Simulation summary

orthorhombic Co1 Cu1 Ge2 Pd2(001) [#31], no spin; DFT-r2SCAN; surface energy γ: 1.43 J/m²
full-Heusler Mn2TiAl(100); DFT-r2SCAN; surface energy γ: 1.77 J/m²
tetragonal Co1 Ru1 Si1 V1(100) [#129]; DFT-r2SCAN; surface energy γ: 2.42 J/m²
orthorhombic Sb1 Sc2 Se1(001) [#59]; DFT-r2SCAN; surface energy γ: 0.75 J/m²